Relaxed structures from a DFT study of Co(CO)3(NO) adsorbed on Co/Si-terminated CoSi(100) precovered with 4.3 I per nm²

They can include metastable forms and reference structures, such as a clean host or a free molecule. Learned potentials proposed many of the starting structures, and made any amorphous part.

A slab (C3Co49I5NO4Si48), relaxed in rev-vdW-DF2 with the first 48 atoms held:
110
Lattice="12.4992 0 0 -3.1248 9.3744 0 0 0 27.5" pbc="T T F"
Co 0 2.219 6
Co 6.25 2.219 6
Co 3.125 5.344 6
Co 9.374 5.344 6
Co 0 8.469 6
Co 6.25 8.469 6
Si 0.983 0 6.055
Si 7.232 0 6.055
Si 4.107 3.125 6.055
Si 10.357 3.125 6.055
Si 0.983 6.25 6.055
Si 7.232 6.25 6.055
Si 4.687 0.58 6.874
Si 10.937 0.58 6.874
Co 2.468 1.562 6.929
Co 8.718 1.562 6.929
Si 1.562 3.704 6.874
Si 7.812 3.704 6.874
Co -0.657 4.687 6.929
Co 5.593 4.687 6.929
Si -1.562 6.829 6.874
Si 4.687 6.829 6.874
Co 2.468 7.812 6.929
Co 8.718 7.812 6.929
Co 4.687 2.468 8.21
Co 10.937 2.468 8.21
Co 1.562 5.593 8.21
Co 7.812 5.593 8.21
Co -1.562 8.718 8.21
Co 4.687 8.718 8.21
Si 0.58 1.562 8.264
Si 6.829 1.562 8.264
Si 3.704 4.687 8.264
Si 9.954 4.687 8.264
Si 0.58 7.812 8.264
Si 6.829 7.812 8.264
Co 5.344 0 9.138
Co 11.594 0 9.138
Si 3.125 0.983 9.084
Si 9.374 0.983 9.084
Co 2.219 3.125 9.138
Co 8.469 3.125 9.138
Si 0 4.107 9.084
Si 6.25 4.107 9.084
Co -0.906 6.25 9.138
Co 5.344 6.25 9.138
Si 3.125 7.232 9.084
Si 9.374 7.232 9.084
Co 0.032 2.22 10.409
Co 6.249 2.219 10.407
Si 10.385 3.099 10.449
Co 3.145 5.345 10.419
Co 0.01 8.456 10.416
Co 6.274 8.469 10.412
Si 7.237 0 10.461
Si 4.102 3.135 10.481
Co 9.385 5.319 10.477
Si 0.982 6.242 10.493
Si 7.245 6.265 10.487
Si -2.134 9.357 10.481
Si 4.692 0.549 11.302
Si 10.956 0.57 11.288
Co 2.488 1.533 11.322
Co 8.722 1.542 11.318
Si 1.586 3.689 11.322
Si 7.791 3.655 11.309
Co 5.588 4.713 11.347
Si 4.691 6.828 11.296
Co 2.485 7.786 11.32
Co -0.64 4.672 11.368
Si -1.572 6.798 11.39
Co 8.749 7.8 11.359
Co 4.721 8.728 12.549
Co 4.692 2.469 12.573
Co 10.979 2.469 12.576
Co 7.747 5.54 12.627
Co 1.623 5.612 12.597
Co -1.487 8.766 12.599
Si 9.909 4.433 12.663
Si 6.796 1.483 12.751
Si 0.588 1.569 12.765
Si 0.598 7.783 12.796
Si 6.849 7.865 12.75
Si 3.717 4.673 12.884
Co 2.228 3.026 13.449
Si 6.211 3.953 13.423
Co 11.553 0.019 13.452
Si 3.247 0.908 13.54
Si 9.452 0.914 13.504
Co 8.339 2.964 13.534
Si 3.241 7.18 13.53
Co 2.217 9.256 13.456
Si 0.15 4.057 13.565
Co -0.841 6.245 13.556
Co 5.388 6.263 13.556
Si 9.667 7.639 13.954
N 8.725 6.083 14.103
O 10.025 5.223 14.203
Co 7.326 5.202 15.112
C 5.758 6.786 15.237
I 2.519 2.086 15.848
I 8.688 1.824 15.877
I 0.025 5.372 15.944
I 2.45 8.5 15.875
C 6.167 4.245 16.027
I 8.864 9.031 16.017
O 5.676 7.417 16.218
C 8.27 5.412 16.592
O 5.463 3.674 16.739
O 8.861 5.482 17.574

A slab (C3Co49I5NO4Si48), relaxed in rev-vdW-DF2 with the first 48 atoms held:
110
Lattice="12.4992 0 0 -3.1248 9.3744 0 0 0 27.5" pbc="T T F"
Co 0 2.219 6
Co 6.25 2.219 6
Co 3.125 5.344 6
Co 9.374 5.344 6
Co 0 8.469 6
Co 6.25 8.469 6
Si 0.983 0 6.055
Si 7.232 0 6.055
Si 4.107 3.125 6.055
Si 10.357 3.125 6.055
Si 0.983 6.25 6.055
Si 7.232 6.25 6.055
Si 4.687 0.58 6.874
Si 10.937 0.58 6.874
Co 2.468 1.562 6.929
Co 8.718 1.562 6.929
Si 1.562 3.704 6.874
Si 7.812 3.704 6.874
Co -0.657 4.687 6.929
Co 5.593 4.687 6.929
Si -1.562 6.829 6.874
Si 4.687 6.829 6.874
Co 2.468 7.812 6.929
Co 8.718 7.812 6.929
Co 4.687 2.468 8.21
Co 10.937 2.468 8.21
Co 1.562 5.593 8.21
Co 7.812 5.593 8.21
Co -1.562 8.718 8.21
Co 4.687 8.718 8.21
Si 0.58 1.562 8.264
Si 6.829 1.562 8.264
Si 3.704 4.687 8.264
Si 9.954 4.687 8.264
Si 0.58 7.812 8.264
Si 6.829 7.812 8.264
Co 5.344 0 9.138
Co 11.594 0 9.138
Si 3.125 0.983 9.084
Si 9.374 0.983 9.084
Co 2.219 3.125 9.138
Co 8.469 3.125 9.138
Si 0 4.107 9.084
Si 6.25 4.107 9.084
Co -0.906 6.25 9.138
Co 5.344 6.25 9.138
Si 3.125 7.232 9.084
Si 9.374 7.232 9.084
Co 0.038 2.221 10.407
Co 6.248 2.219 10.415
Si 10.386 3.095 10.444
Co 3.146 5.346 10.426
Co 0.006 8.459 10.418
Co 6.275 8.469 10.411
Si 7.239 0 10.464
Si 4.107 3.139 10.48
Co 9.384 5.317 10.475
Si 0.984 6.242 10.49
Si 7.247 6.263 10.49
Si -2.138 9.354 10.483
Si 4.693 0.552 11.306
Si 10.962 0.564 11.292
Co 2.483 1.542 11.318
Co 8.728 1.545 11.321
Si 1.587 3.683 11.329
Si 7.794 3.664 11.308
Co 5.6 4.716 11.343
Si 4.696 6.829 11.296
Co 2.483 7.785 11.321
Co 8.731 7.805 11.342
Co -0.646 4.676 11.352
Si -1.587 6.792 11.386
Co 4.693 2.48 12.587
Co 10.995 2.463 12.569
Co 1.626 5.584 12.594
Co 7.777 5.559 12.649
Co -1.525 8.714 12.602
Co 4.725 8.725 12.552
Si 6.797 1.481 12.747
Si 9.907 4.429 12.658
Si 0.604 1.543 12.775
Si 0.606 7.766 12.796
Si 6.863 7.855 12.767
Si 3.73 4.664 12.896
Si 6.224 3.968 13.408
Co 11.572 0.002 13.48
Si 3.224 0.886 13.472
Si 9.455 0.909 13.492
Co 2.249 2.981 13.5
Co 8.336 2.967 13.53
Si 0.126 4.035 13.533
Si 3.237 7.168 13.528
Co 2.208 9.255 13.459
Co -0.795 6.197 13.557
Co 5.391 6.262 13.553
O 10.049 5.178 14.214
N 8.772 6.082 14.15
Si 9.717 7.663 14.15
Co 7.332 5.186 15.122
C 5.776 6.777 15.233
I 8.622 1.844 15.854
I 1.485 3.36 15.892
C 6.11 4.213 15.941
I 2.59 8.495 15.867
I -0.808 6.973 16.015
I 8.669 9.309 16.042
O 5.705 7.402 16.219
O 5.346 3.625 16.574
C 8.185 5.385 16.657
O 8.681 5.454 17.69

A slab (C3Co49I5NO4Si48), relaxed in rev-vdW-DF2 with the first 48 atoms held:
110
Lattice="12.4992 0 0 -3.1248 9.3744 0 0 0 27.5" pbc="T T F"
Co 0 2.219 6
Co 6.25 2.219 6
Co 3.125 5.344 6
Co 9.374 5.344 6
Co 0 8.469 6
Co 6.25 8.469 6
Si 0.983 0 6.055
Si 7.232 0 6.055
Si 4.107 3.125 6.055
Si 10.357 3.125 6.055
Si 0.983 6.25 6.055
Si 7.232 6.25 6.055
Si 4.687 0.58 6.874
Si 10.937 0.58 6.874
Co 2.468 1.562 6.929
Co 8.718 1.562 6.929
Si 1.562 3.704 6.874
Si 7.812 3.704 6.874
Co -0.657 4.687 6.929
Co 5.593 4.687 6.929
Si -1.562 6.829 6.874
Si 4.687 6.829 6.874
Co 2.468 7.812 6.929
Co 8.718 7.812 6.929
Co 4.687 2.468 8.21
Co 10.937 2.468 8.21
Co 1.562 5.593 8.21
Co 7.812 5.593 8.21
Co -1.562 8.718 8.21
Co 4.687 8.718 8.21
Si 0.58 1.562 8.264
Si 6.829 1.562 8.264
Si 3.704 4.687 8.264
Si 9.954 4.687 8.264
Si 0.58 7.812 8.264
Si 6.829 7.812 8.264
Co 5.344 0 9.138
Co 11.594 0 9.138
Si 3.125 0.983 9.084
Si 9.374 0.983 9.084
Co 2.219 3.125 9.138
Co 8.469 3.125 9.138
Si 0 4.107 9.084
Si 6.25 4.107 9.084
Co -0.906 6.25 9.138
Co 5.344 6.25 9.138
Si 3.125 7.232 9.084
Si 9.374 7.232 9.084
Co 0.032 2.222 10.406
Co 6.248 2.222 10.412
Si 10.381 3.103 10.45
Co 3.146 5.346 10.421
Co 0.01 8.457 10.415
Co 6.274 8.468 10.416
Si 7.241 0.006 10.457
Si 4.107 3.14 10.48
Co 9.382 5.322 10.481
Si 0.98 6.24 10.485
Si 7.247 6.265 10.496
Si -2.135 9.354 10.483
Si 4.685 0.551 11.303
Si 10.956 0.568 11.287
Co 2.479 1.54 11.312
Co 8.73 1.541 11.319
Si 1.585 3.678 11.32
Si 7.794 3.657 11.313
Si 4.694 6.833 11.294
Co 2.47 7.796 11.308
Co -0.657 4.687 11.363
Co 5.591 4.721 11.354
Si -1.569 6.798 11.385
Co 8.754 7.799 11.369
Co 4.688 2.454 12.578
Co 10.99 2.472 12.574
Co 7.757 5.541 12.65
Co 1.607 5.571 12.585
Co -1.483 8.737 12.61
Co 4.722 8.732 12.551
Si 9.911 4.438 12.691
Si 0.597 1.549 12.77
Si 6.809 1.482 12.75
Si 0.619 7.769 12.817
Si 6.85 7.851 12.771
Si 3.729 4.647 12.893
Co 11.552 0.017 13.445
Si 6.216 3.951 13.433
Si 3.198 7.163 13.441
Si 3.227 0.897 13.527
Si 9.456 0.912 13.505
Co 2.247 2.983 13.488
Co 8.345 2.958 13.528
Si 0.111 4.019 13.526
Co 2.242 9.238 13.472
Co -0.782 6.215 13.616
Co 5.351 6.265 13.56
Si 9.638 7.625 13.95
N 8.736 6.064 14.139
O 10.07 5.187 14.245
Co 7.351 5.176 15.115
C 5.491 6.876 15.22
I 4.751 0.388 15.854
I 8.64 1.799 15.868
I 1.479 3.194 15.874
C 6.071 4.354 15.999
I 8.899 9.071 16.009
I -0.212 6.548 16.062
O 5.399 7.455 16.224
C 8.244 5.361 16.625
O 5.266 3.877 16.674
O 8.798 5.422 17.629

A slab (C3Co49I5NO4Si48), relaxed in rev-vdW-DF2 with the first 48 atoms held:
110
Lattice="12.4992 0 0 -3.1248 9.3744 0 0 0 27.5" pbc="T T F"
Co 0 2.219 6
Co 6.25 2.219 6
Co 3.125 5.344 6
Co 9.374 5.344 6
Co 0 8.469 6
Co 6.25 8.469 6
Si 0.983 0 6.055
Si 7.232 0 6.055
Si 4.107 3.125 6.055
Si 10.357 3.125 6.055
Si 0.983 6.25 6.055
Si 7.232 6.25 6.055
Si 4.687 0.58 6.874
Si 10.937 0.58 6.874
Co 2.468 1.562 6.929
Co 8.718 1.562 6.929
Si 1.562 3.704 6.874
Si 7.812 3.704 6.874
Co -0.657 4.687 6.929
Co 5.593 4.687 6.929
Si -1.562 6.829 6.874
Si 4.687 6.829 6.874
Co 2.468 7.812 6.929
Co 8.718 7.812 6.929
Co 4.687 2.468 8.21
Co 10.937 2.468 8.21
Co 1.562 5.593 8.21
Co 7.812 5.593 8.21
Co -1.562 8.718 8.21
Co 4.687 8.718 8.21
Si 0.58 1.562 8.264
Si 6.829 1.562 8.264
Si 3.704 4.687 8.264
Si 9.954 4.687 8.264
Si 0.58 7.812 8.264
Si 6.829 7.812 8.264
Co 5.344 0 9.138
Co 11.594 0 9.138
Si 3.125 0.983 9.084
Si 9.374 0.983 9.084
Co 2.219 3.125 9.138
Co 8.469 3.125 9.138
Si 0 4.107 9.084
Si 6.25 4.107 9.084
Co -0.906 6.25 9.138
Co 5.344 6.25 9.138
Si 3.125 7.232 9.084
Si 9.374 7.232 9.084
Co 0.017 2.216 10.42
Co 6.256 2.204 10.409
Co 9.395 5.347 10.42
Co 3.123 5.35 10.421
Co 0.028 8.489 10.437
Co 6.269 8.458 10.409
Si 0.996 0.011 10.498
Si 4.105 3.115 10.489
Si 10.352 3.123 10.467
Si 7.249 6.243 10.473
Si 0.979 6.272 10.477
Si 4.113 9.354 10.482
Si 10.953 0.524 11.304
Si 4.714 0.567 11.32
Co 8.722 1.527 11.314
Si 1.534 3.697 11.321
Si 7.833 3.671 11.311
Co 5.65 4.646 11.299
Si -1.542 6.818 11.322
Si 4.715 6.811 11.307
Co 8.754 7.778 11.333
Co 2.434 1.602 11.448
Co -0.678 4.688 11.35
Co 2.499 7.776 11.397
Co 10.905 2.415 12.548
Co 4.695 2.488 12.6
Co 1.605 5.556 12.601
Co 7.861 5.602 12.575
Co -1.516 8.717 12.604
Co 4.751 8.741 12.595
Si 3.796 4.678 12.688
Si 0.549 1.513 12.827
Si 6.811 1.528 12.755
Si 9.92 4.638 12.828
Si 0.598 7.803 12.81
Si 6.842 7.768 12.78
Si -0.181 3.91 13.446
Co 5.4 6.141 13.404
Si 3.253 0.875 13.525
Si 9.461 0.878 13.523
Co 8.445 2.991 13.463
Si 6.369 4.031 13.538
Si 9.467 7.149 13.544
Co 2.246 9.273 13.505
Co 8.455 9.26 13.474
Co -0.885 6.18 13.589
Si 3.357 7.217 13.634
Co 2.09 3.44 13.727
N 1.844 5.355 14.427
O 2.666 6.292 14.991
C -0.638 6.59 15.348
Co 0.454 4.774 15.477
I 2.483 1.916 15.793
I 8.618 2.124 15.843
I 5.679 5.165 15.843
I 8.565 8.295 15.861
I 2.583 9.328 15.975
O -0.737 7.327 16.254
C -0.601 3.732 16.462
C 1.278 5.262 17.005
O 11.413 3.028 17.231
O 1.779 5.536 17.997

A slab (C3Co49I5NO4Si48), relaxed in rev-vdW-DF2 with the first 48 atoms held:
110
Lattice="12.4992 0 0 -3.1248 9.3744 0 0 0 27.5" pbc="T T F"
Co 0 2.219 6
Co 6.25 2.219 6
Co 3.125 5.344 6
Co 9.374 5.344 6
Co 0 8.469 6
Co 6.25 8.469 6
Si 0.983 0 6.055
Si 7.232 0 6.055
Si 4.107 3.125 6.055
Si 10.357 3.125 6.055
Si 0.983 6.25 6.055
Si 7.232 6.25 6.055
Si 4.687 0.58 6.874
Si 10.937 0.58 6.874
Co 2.468 1.562 6.929
Co 8.718 1.562 6.929
Si 1.562 3.704 6.874
Si 7.812 3.704 6.874
Co -0.657 4.687 6.929
Co 5.593 4.687 6.929
Si -1.562 6.829 6.874
Si 4.687 6.829 6.874
Co 2.468 7.812 6.929
Co 8.718 7.812 6.929
Co 4.687 2.468 8.21
Co 10.937 2.468 8.21
Co 1.562 5.593 8.21
Co 7.812 5.593 8.21
Co -1.562 8.718 8.21
Co 4.687 8.718 8.21
Si 0.58 1.562 8.264
Si 6.829 1.562 8.264
Si 3.704 4.687 8.264
Si 9.954 4.687 8.264
Si 0.58 7.812 8.264
Si 6.829 7.812 8.264
Co 5.344 0 9.138
Co 11.594 0 9.138
Si 3.125 0.983 9.084
Si 9.374 0.983 9.084
Co 2.219 3.125 9.138
Co 8.469 3.125 9.138
Si 0 4.107 9.084
Si 6.25 4.107 9.084
Co -0.906 6.25 9.138
Co 5.344 6.25 9.138
Si 3.125 7.232 9.084
Si 9.374 7.232 9.084
Co 0.032 2.222 10.406
Co 6.248 2.221 10.412
Co 3.146 5.346 10.421
Co 0.01 8.456 10.415
Co 6.274 8.468 10.416
Si 7.241 0.006 10.457
Si 4.107 3.14 10.48
Si 10.381 3.103 10.45
Co 9.382 5.322 10.481
Si 0.98 6.24 10.485
Si 7.247 6.265 10.496
Si -2.135 9.354 10.483
Si 4.684 0.551 11.303
Si 10.956 0.568 11.287
Co 2.479 1.54 11.312
Co 8.73 1.541 11.319
Si 1.585 3.678 11.32
Si 7.794 3.657 11.313
Si 4.694 6.833 11.294
Co 2.47 7.796 11.307
Co -0.657 4.687 11.363
Co 5.591 4.721 11.353
Si -1.57 6.798 11.385
Co 8.753 7.799 11.369
Co 4.688 2.455 12.577
Co 10.989 2.472 12.575
Co 1.606 5.571 12.585
Co -1.484 8.737 12.61
Co 4.721 8.732 12.551
Si 9.911 4.439 12.693
Co 7.756 5.542 12.65
Si 0.597 1.549 12.771
Si 6.809 1.483 12.75
Si 0.618 7.769 12.815
Si 6.85 7.851 12.773
Si 3.728 4.647 12.892
Co 11.553 0.017 13.445
Si 6.216 3.951 13.433
Si 3.197 7.163 13.439
Si 3.227 0.897 13.526
Si 9.457 0.912 13.506
Co 2.248 2.983 13.488
Co 8.345 2.958 13.528
Si 0.11 4.019 13.526
Co 2.24 9.238 13.473
Co -0.782 6.215 13.617
Co 5.348 6.265 13.56
Si 9.639 7.624 13.951
N 8.732 6.066 14.139
O 10.075 5.187 14.246
Co 7.351 5.176 15.115
C 5.476 6.871 15.222
I 4.758 0.384 15.857
I 8.638 1.801 15.867
I 1.479 3.194 15.874
C 6.074 4.35 16
I 8.896 9.071 16.009
I -0.21 6.552 16.063
O 5.376 7.444 16.229
C 8.237 5.37 16.628
O 5.273 3.87 16.675
O 8.785 5.431 17.635

A slab (C3Co49I5NO4Si48), relaxed in rev-vdW-DF2 with the first 48 atoms held:
110
Lattice="12.4992 0 0 -3.1248 9.3744 0 0 0 27.5" pbc="T T F"
Co 0 2.219 6
Co 6.25 2.219 6
Co 3.125 5.344 6
Co 9.374 5.344 6
Co 0 8.469 6
Co 6.25 8.469 6
Si 0.983 0 6.055
Si 7.232 0 6.055
Si 4.107 3.125 6.055
Si 10.357 3.125 6.055
Si 0.983 6.25 6.055
Si 7.232 6.25 6.055
Si 4.687 0.58 6.874
Si 10.937 0.58 6.874
Co 2.468 1.562 6.929
Co 8.718 1.562 6.929
Si 1.562 3.704 6.874
Si 7.812 3.704 6.874
Co -0.657 4.687 6.929
Co 5.593 4.687 6.929
Si -1.562 6.829 6.874
Si 4.687 6.829 6.874
Co 2.468 7.812 6.929
Co 8.718 7.812 6.929
Co 4.687 2.468 8.21
Co 10.937 2.468 8.21
Co 1.562 5.593 8.21
Co 7.812 5.593 8.21
Co -1.562 8.718 8.21
Co 4.687 8.718 8.21
Si 0.58 1.562 8.264
Si 6.829 1.562 8.264
Si 3.704 4.687 8.264
Si 9.954 4.687 8.264
Si 0.58 7.812 8.264
Si 6.829 7.812 8.264
Co 5.344 0 9.138
Co 11.594 0 9.138
Si 3.125 0.983 9.084
Si 9.374 0.983 9.084
Co 2.219 3.125 9.138
Co 8.469 3.125 9.138
Si 0 4.107 9.084
Si 6.25 4.107 9.084
Co -0.906 6.25 9.138
Co 5.344 6.25 9.138
Si 3.125 7.232 9.084
Si 9.374 7.232 9.084
Co 0.018 2.217 10.423
Co 6.266 2.217 10.421
Co 3.143 5.343 10.418
Co 9.389 5.341 10.417
Co 0.016 8.47 10.417
Co 6.265 8.467 10.418
Si 4.118 3.122 10.48
Si 10.361 3.112 10.483
Si 0.988 6.246 10.482
Si 7.239 6.242 10.482
Si -2.141 9.37 10.486
Si 4.115 9.367 10.485
Si 4.71 0.56 11.317
Si 10.954 0.552 11.327
Co 8.736 1.533 11.334
Co 2.476 1.553 11.328
Si 1.577 3.68 11.321
Si 7.827 3.679 11.323
Co -0.642 4.658 11.323
Co 5.615 4.662 11.329
Si -1.552 6.803 11.316
Si 4.702 6.807 11.322
Co 2.482 7.786 11.336
Co 8.734 7.783 11.333
Co 4.732 2.5 12.592
Co 10.97 2.482 12.588
Co 1.601 5.593 12.581
Co 7.848 5.615 12.588
Co -1.533 8.727 12.588
Co 4.721 8.739 12.591
Si 0.57 1.513 12.836
Si 6.819 1.514 12.794
Si 3.703 4.649 12.778
Si 9.936 4.639 12.786
Si 0.57 7.751 12.788
Si 6.812 7.766 12.788
Si 3.228 0.9 13.423
Si 9.489 0.915 13.543
Co 2.214 3.011 13.508
Co 8.453 3.019 13.471
Si 0.084 4.035 13.497
Si 6.368 4.05 13.536
Co -0.922 6.14 13.46
Co 5.329 6.146 13.468
Si 3.237 7.166 13.533
Si 9.485 7.16 13.538
Co 2.189 9.273 13.482
Co 8.453 9.265 13.474
O 2.429 3.134 15.487
I 8.738 2.101 15.879
I -0.641 5.232 15.876
I 5.601 5.239 15.891
I 2.472 8.332 15.89
I 8.752 8.347 15.89
C 2.431 3.153 16.649
Co 2.418 3.128 18.419
C 0.753 2.514 18.739
C 2.266 4.881 18.816
O -0.302 2.102 18.927
N 3.667 2.312 19.134
O 2.194 5.999 19.061
O 4.56 1.732 19.593

A slab (C3Co49I5NO4Si48), relaxed in rev-vdW-DF2 with the first 48 atoms held:
110
Lattice="12.4992 0 0 -3.1248 9.3744 0 0 0 27.5" pbc="T T F"
Co 0 2.219 6
Co 6.25 2.219 6
Co 3.125 5.344 6
Co 9.374 5.344 6
Co 0 8.469 6
Co 6.25 8.469 6
Si 0.983 0 6.055
Si 7.232 0 6.055
Si 4.107 3.125 6.055
Si 10.357 3.125 6.055
Si 0.983 6.25 6.055
Si 7.232 6.25 6.055
Si 4.687 0.58 6.874
Si 10.937 0.58 6.874
Co 2.468 1.562 6.929
Co 8.718 1.562 6.929
Si 1.562 3.704 6.874
Si 7.812 3.704 6.874
Co -0.657 4.687 6.929
Co 5.593 4.687 6.929
Si -1.562 6.829 6.874
Si 4.687 6.829 6.874
Co 2.468 7.812 6.929
Co 8.718 7.812 6.929
Co 4.687 2.468 8.21
Co 10.937 2.468 8.21
Co 1.562 5.593 8.21
Co 7.812 5.593 8.21
Co -1.562 8.718 8.21
Co 4.687 8.718 8.21
Si 0.58 1.562 8.264
Si 6.829 1.562 8.264
Si 3.704 4.687 8.264
Si 9.954 4.687 8.264
Si 0.58 7.812 8.264
Si 6.829 7.812 8.264
Co 5.344 0 9.138
Co 11.594 0 9.138
Si 3.125 0.983 9.084
Si 9.374 0.983 9.084
Co 2.219 3.125 9.138
Co 8.469 3.125 9.138
Si 0 4.107 9.084
Si 6.25 4.107 9.084
Co -0.906 6.25 9.138
Co 5.344 6.25 9.138
Si 3.125 7.232 9.084
Si 9.374 7.232 9.084
Co 0.01 2.224 10.423
Co 6.271 2.227 10.411
Co 3.115 5.348 10.434
Co 9.393 5.344 10.425
Co 0.019 8.457 10.427
Co 6.261 8.462 10.416
Si 0.992 0.004 10.469
Si 4.112 3.136 10.474
Si 10.362 3.137 10.487
Si 0.982 6.235 10.517
Si 7.239 6.239 10.47
Si 4.113 9.367 10.479
Si 10.941 0.546 11.311
Si 4.707 0.575 11.29
Co 2.48 1.549 11.31
Co 8.725 1.545 11.315
Si 1.556 3.671 11.325
Si 7.83 3.673 11.324
Co 5.603 4.689 11.322
Si -1.542 6.811 11.315
Si 4.695 6.81 11.32
Co 8.735 7.795 11.302
Co -0.661 4.691 11.412
Co 2.498 7.77 11.393
Co 10.939 2.425 12.583
Co 4.737 2.495 12.568
Co 7.838 5.574 12.581
Co -1.53 8.73 12.59
Co 4.75 8.741 12.6
Co 1.621 5.524 12.711
Si 0.576 7.877 12.743
Si 0.573 1.487 12.811
Si 6.844 1.531 12.788
Si 3.756 4.635 12.809
Si 6.835 7.753 12.77
Si 9.958 4.627 12.852
Si 9.406 7.139 13.412
Co 2.22 9.325 13.435
Si 3.229 0.937 13.488
Si 9.457 0.895 13.529
Co 2.226 2.97 13.473
Co 8.487 2.979 13.497
Si -0.021 3.88 13.538
Si 6.321 4.034 13.534
Co 5.358 6.144 13.522
Co 8.469 9.212 13.493
Si 3.311 7.271 13.612
Co -0.907 6.268 13.652
N 1.481 5.824 14.507
O 2.358 6.65 15.037
C -1.198 6.841 15.302
Co 0.242 4.992 15.625
I 7.501 3.218 15.838
I 10.945 0.168 15.897
I 4.566 0.324 15.868
I 1.998 3.076 15.997
I 5.419 6.543 15.987
O -1.581 7.436 16.231
C -1.066 4.11 16.433
O 10.618 3.562 17.027
C 0.734 5.889 17.147
O 1.061 6.357 18.138

A slab (C3Co49I5NO4Si48), relaxed in rev-vdW-DF2 with the first 48 atoms held:
110
Lattice="12.4992 0 0 -3.1248 9.3744 0 0 0 27.5" pbc="T T F"
Co 0 2.219 6
Co 6.25 2.219 6
Co 3.125 5.344 6
Co 9.374 5.344 6
Co 0 8.469 6
Co 6.25 8.469 6
Si 0.983 0 6.055
Si 7.232 0 6.055
Si 4.107 3.125 6.055
Si 10.357 3.125 6.055
Si 0.983 6.25 6.055
Si 7.232 6.25 6.055
Si 4.687 0.58 6.874
Si 10.937 0.58 6.874
Co 2.468 1.562 6.929
Co 8.718 1.562 6.929
Si 1.562 3.704 6.874
Si 7.812 3.704 6.874
Co -0.657 4.687 6.929
Co 5.593 4.687 6.929
Si -1.562 6.829 6.874
Si 4.687 6.829 6.874
Co 2.468 7.812 6.929
Co 8.718 7.812 6.929
Co 4.687 2.468 8.21
Co 10.937 2.468 8.21
Co 1.562 5.593 8.21
Co 7.812 5.593 8.21
Co -1.562 8.718 8.21
Co 4.687 8.718 8.21
Si 0.58 1.562 8.264
Si 6.829 1.562 8.264
Si 3.704 4.687 8.264
Si 9.954 4.687 8.264
Si 0.58 7.812 8.264
Si 6.829 7.812 8.264
Co 5.344 0 9.138
Co 11.594 0 9.138
Si 3.125 0.983 9.084
Si 9.374 0.983 9.084
Co 2.219 3.125 9.138
Co 8.469 3.125 9.138
Si 0 4.107 9.084
Si 6.25 4.107 9.084
Co -0.906 6.25 9.138
Co 5.344 6.25 9.138
Si 3.125 7.232 9.084
Si 9.374 7.232 9.084
Co 0.032 2.22 10.409
Co 6.249 2.218 10.407
Si 10.385 3.098 10.449
Co 3.144 5.345 10.419
Co 0.009 8.456 10.416
Co 6.274 8.469 10.412
Si 7.237 0 10.461
Si 4.101 3.135 10.48
Co 9.385 5.319 10.477
Si 0.982 6.241 10.493
Si 7.245 6.264 10.487
Si -2.134 9.357 10.481
Si 4.692 0.548 11.302
Si 10.956 0.569 11.288
Co 2.488 1.532 11.322
Co 8.722 1.542 11.318
Si 1.586 3.689 11.322
Si 7.791 3.654 11.308
Co 5.588 4.713 11.346
Si 4.691 6.827 11.296
Co 2.484 7.786 11.32
Co -0.64 4.672 11.368
Si -1.573 6.797 11.389
Co 8.748 7.799 11.359
Co 4.721 8.726 12.549
Co 4.692 2.469 12.572
Co 10.979 2.468 12.576
Co 7.746 5.54 12.627
Co 1.623 5.611 12.597
Co -1.488 8.765 12.599
Si 9.909 4.432 12.663
Si 6.796 1.482 12.751
Si 0.588 1.567 12.766
Si 0.597 7.783 12.796
Si 6.848 7.863 12.752
Si 3.716 4.672 12.884
Co 2.228 3.024 13.449
Si 6.21 3.952 13.42
Co 11.553 0.017 13.452
Si 3.247 0.908 13.539
Si 9.453 0.911 13.503
Co 8.339 2.962 13.534
Si 3.241 7.18 13.529
Co 2.217 9.256 13.455
Si 0.15 4.056 13.566
Co -0.842 6.245 13.557
Co 5.387 6.259 13.556
Si 9.666 7.637 13.955
N 8.724 6.081 14.104
O 10.026 5.222 14.203
Co 7.326 5.194 15.11
C 5.753 6.771 15.242
I 2.515 2.083 15.848
I 8.695 1.818 15.876
I 0.024 5.367 15.944
I 2.449 8.497 15.875
C 6.174 4.216 16.013
I 8.864 9.027 16.018
O 5.664 7.394 16.227
C 8.262 5.408 16.595
O 5.476 3.628 16.715
O 8.849 5.478 17.579
